[RPA+ on r²SCAN's orbitals] strontium titanate, interstitial gallium diffusion, tetragonal, charge state +3 (remark: this method missed its lab check): migration energy for three-dimensional diffusion = 0.36 eV
[hybrid DFT (HSE06)] RhSi₃P₃ (001) [P2₁], P-terminated, with SiP beneath, from the bulk band edges: VBM depth below vacuum = 5.9 eV
[DFT (r2SCAN)] intermetallic RhSn₂ [Cmce], neutral tin vacancy, at (0, 0.16, 0.66), Wyckoff 8f, μ_Sn at the Sn-rich limit: defect formation energy = 2.0 eV
[r²SCAN+rVV10 with HSE06 band edges] zinc-blende CdTe [F-43m], W on Cd's site: (2+/+) CTL above the VBM = 0.76 eV, (2+/+) CTL below the CBM = 0.81 eV, (+/0) CTL above the VBM = 1.45 eV, (+/0) CTL below the CBM = 0.12 eV